DFT results

r2SCAN meta-GGA gives intermetallic Sr2Pd3In2 (C2/m) a second-order elastic constant C46 of 0.4 GPa. r²SCAN+SOC predicts that CdSnP14 (Pnma) has a SOC-induced valence-band spin splitting of 0.00 meV, a valence-band spin-splitting coefficient α of 0.00 eV Å, a conduction-band spin splitting Δc of 0.00 meV and a k-linear conduction-band spin-splitting coefficient of 0.00 eV Å. r²SCAN+rVV10 predicts that Br12GeMg5 (C2/m) has a closest Mg–Br contact distance of 2.67 Å and a closest Ge–Br contact distance of 2.79 Å. r2SCAN meta-GGA predicts that D019 Mg0.25Cd0.75 has a second-order elastic constant C11 of 67.8 GPa, a second-order elastic constant C12 of 42.3 GPa, a second-order elastic constant C13 of 47.2 GPa, a second-order elastic constant C33 of 81.7 GPa and a second-order elastic constant C44 of 21.9 GPa. In the lab, it shows a C11 of 59.2 GPa, a C12 of 37.2 GPa, a C13 of 29.7 GPa, a C33 of 50 GPa and a C44 of 10.2 GPa. r²SCAN+rVV10 predicts that K2NaGaP2 (potassium sodium gallium phosphide) (Ibam) has a Pugh's ratio B/G of 1.61, a longitudinal elastic wave velocity (vl) of 4.50 km s⁻¹, a speed of sound (transverse waves) of 2.62 km s⁻¹, a vm of 2.91 km s⁻¹, a Debye temperature of 296 K and a lower limit of lattice thermal conductivity of 0.64 W/(m K). r2SCAN meta-GGA predicts that VMoNi4 (C2/m) has a second-order elastic constant C46 of 4.7 GPa. r²SCAN+rVV10 predicts that BrOU (R-3m) has a solar absorptivity of the opaque material of 79 %, a T_lum (film thickness 10 nm) of 71 %, an energy width ΔE of the hyperbolic window of 0.00 eV and an interband ε2 averaged over 800–2500 nm of 4.2. r²SCAN+U+rVV10 predicts that TlMnPuCl6 (P-31c) has a closest Mn–Cl contact distance of 2.55 Å, a closest Pu–Cl contact distance of 2.72 Å and a closest Tl–Cl contact distance of 3.15 Å. r2SCAN meta-GGA predicts that Ag2Al2GeO6 (C2/m) has a second-order elastic constant C44 of 7.1 GPa, a second-order elastic constant C55 of 6.5 GPa, a second-order elastic constant C66 of 104 GPa, a second-order elastic constant C15 of 0.7 GPa, a second-order elastic constant C25 of -2.7 GPa and a second-order elastic constant C35 of -6.4 GPa. r2SCAN meta-GGA predicts that Ca9Fe2N8 (calcium iron nitride) (C2/m) has an average Ca Bader charge of 1.40 e, an average Fe Bader charge of 0.81 e and an average N Bader charge of -1.71 e. r2SCAN meta-GGA gives B2O4Sr (Cc) a 2p-projected electron count per B site in the occupied bands of 1.1, a mean energy of the filled boron 2p states measured from the valence band edge of -4.76 eV, a 2p-projected electron count per O site in the occupied bands of 5.0 and a mean energy of the filled oxygen 2p states measured from the valence band edge of -2.56 eV. r²SCAN+rVV10 predicts that C22H28Ag2N4O10S2 (P-1) has a principal EFG component Vzz at the Ag site of -22.7 ×10²¹ V/m², an asymmetry parameter of the electric field gradient at Ag of 0.18, a principal EFG component Vzz at the S site of -1.12 ×10²¹ V/m², an asymmetry parameter of the electric field gradient at S of 0.27, a magnitude of e²qQ/h at the S site of 1.87 MHz and a highest zero-field quadrupole resonance frequency of the S nuclei of 0.948 MHz. r2SCAN meta-GGA predicts that intermetallic HfCuZn4 (P4/mmm) has a mean atomic volume of 14.6 Å³ per atom. r2SCAN meta-GGA predicts that intermetallic LaFe2Al (Pmma) has a principal EFG component Vzz at the La site of 0.75 ×10²¹ V/m², an asymmetry parameter of the electric field gradient at La of 0.44, a magnitude of e²qQ/h at the La site of 3.73 MHz, a highest zero-field quadrupole resonance frequency of the La nuclei of 0.784 MHz, a principal EFG component Vzz at the Al site of 1.08 ×10²¹ V/m² and an asymmetry parameter of the electric field gradient at Al of 0.42. r2SCAN meta-GGA gives TiTaFe2Ir2Al2 (P-4m2) a (ρλ)_max (worst transport axis) of 413 ×10⁻¹⁶ Ω m². r2SCAN meta-GGA gives TmAu3Al7 (R-3c) an average Tm Bader charge of 1.66 e, an average Au Bader charge of -3.77 e and an average Al Bader charge of 1.38 e.